Computed values

ScSi (Cmcm, No. 63), Cl(i) center by r2SCAN + defect scattering theory (remark: not checked against measurements) → orientationally averaged specific residual resistivity (dilute limit) 33.2 μΩ cm per at.%, a-axis residual resistivity per atomic percent in the dilute limit 51.0 μΩ cm per at.%, b-axis residual resistivity per atomic percent in the dilute limit 39.5 μΩ cm per at.%, c-axis residual resistivity per atomic percent in the dilute limit 9.22 μΩ cm per at.%
dissociative electron attachment to gas-phase GeCl2(NH3) producing GeCl2⁻ and NH3 by CCSD(T)//ωB97X-D3(BJ) (remark: not checked against measurements) → thermodynamic threshold energy at 0 K -0.60 eV
(2×2)-O_hcp/Ru(0001) at θ_O = 0.25, C atom (bonded to 3 H and C; 4.5 Å above the adsorbate-free surface's top heavy atom) of intact adsorbed acetylacetone (enol), adsorbed at an areal density of 0.99/nm² by RPBE ΔSCF on r2SCAN+rVV10 geometries (remark: not checked against measurements; the hole is probably overscreened in this small cell; a charge-transfer final state, so the main line may lie higher) → core-level C 1s binding-energy shift (relative to C bonded to 3 H and C in gaseous Hacac, 1.49 Å from its heavy neighbour, after adding the adsorbate-free surface's work function) -0.14 eV
amorphous InGaZnO4 (cooled at 3 K/ps), O atom (bonded to 1 In, 1 Ga and 1 Zn; 2.85 Å from the defect) at an O vacancy holding two H (charge +2; as one H on metal and a hydroxyl; the missing O was bonded to 1 In, 1 Ga and 1 Zn; nearest metals In at 2.0 Å, Ga at 2.0 Å, Zn at 2.5 Å, Zn at 2.9 Å and Ga at 2.9 Å) by LAK on r2SCAN geometries (remark: such values missed their lab check; a learned potential made the glass) → C_Q (e²qQ/h) of ¹⁷O 4.82 MHz
non-polar orthorhombic (Pbcn) HfO2 with C on 3.12% of the cation sites, stress-free, one quasi-random Hf31CO64 cell by HSE06 on r2SCAN+rVV10 geometries (remark: not checked against measurements) → highest occupied level relative to that of the polar Pca2_1 phase, aligned at the anions -0.21 eV, ΔE_C relative to the polar Pca21 phase (aligned at the anions) 0.26 eV
an adlayer of atomic C on Si/Ti-terminated C54-TiSi2(131) (axes a < b < c), 1.11 nm² cell by RPBE//rev-vdW-DF2 (remark: not checked against measurements; the surface itself rearranges) → average formation energy per adsorbate with respect to CH4 and H2 gases, 0.9 adsorbates/nm² 2.15 eV, average formation energy per adsorbate with respect to CH4 and H2 gases, 5.4 adsorbates/nm² 2.22 eV, average formation energy per adsorbate with respect to CH4 and H2 gases, 7.2 adsorbates/nm² 2.29 eV, average formation energy per adsorbate with respect to CH4 and H2 gases, 12.7 adsorbates/nm² 2.48 eV
the gas-phase dissociative ionization e⁻ + SiF2Cl2 → SiF2Cl + Cl⁺ + 2 e⁻ by B2GP-PLYP-D3(BJ)//ωB97X-D3(BJ) (remark: not checked against measurements) → thermodynamic threshold energy at 0 K 17.73 eV
(111) face of silicon with Br at a coverage of 5.2 nm⁻² substituting for H in an original termination of one H per outermost atom, recoil ejection of SiBr from the surface, center-of-mass impulse on SiBr along the outward normal, with its Si atom 2.23 Å below the highest atom and 3 Si-Si bonds to the substrate, cell area 1.15 nm², T = 0 K by r²SCAN (remark: on a coarse k-mesh that may miss the band edges) → calculated band-gap energy of the slab before the impulse is applied 1.39 eV
non-crystalline Al2O3, one Kr atom, at the migration bottleneck of one glass model, inside a ring with 5 Al and 5 O members, centred 1.26 Å from the nearest atom before gas insertion, tightest contact 2.41 Å from guest Kr to host O by transition-state theory on r2SCAN+rVV10 (remark: not checked against measurements; a learned potential made the glass; bonds of the glass change; uncertain by an order of magnitude or more; a real film may be far more permeable) → log_10 of the 25 °C dilute-gas permeability through that cell, expressed in mol s⁻¹ m⁻¹ Pa⁻¹ -119.0, log_10 of the 200 °C dilute-gas permeability through that cell, expressed in mol s⁻¹ m⁻¹ Pa⁻¹ -80.5, log_10 of the 400 °C dilute-gas permeability through that cell, expressed in mol s⁻¹ m⁻¹ Pa⁻¹ -60.9
gaseous PtF2, name: platinum difluoride by CCSD(T)//ωB97X-D3(BJ) (remark: not checked against measurements) → IP_vert 11.61 eV, adiabatic ionization energy 11.55 eV, vertical first electron affinity 3.00 eV, EA_ad 3.21 eV, vertical detachment energy (VDE) of the anion 3.43 eV
the gas-phase ion-pair formation e⁻ + Y(SiH3)Cl2 → YCl2⁺ + SiH3⁻ + e⁻ by PBE0-D3(BJ)//ωB97X-D3(BJ) (remark: not checked against measurements) → thermodynamic threshold energy at 0 K 7.65 eV
SiFCH3 adsorbed on Mo(110) by rev-vdW-DF2 (remark: this method missed its lab check) → formation energy referenced to gas-phase CH4, SiH4, HF and H2 -2.10 eV